rVV10 gives PtTeSe₂S₂ in P1, triclinic an atomic volume of 23.6 Å³/atom.

PBEsol predicts that Ga₃AlInBP₆ in Cm, monoclinic has an atomic volume of 19.4 Å³/atom.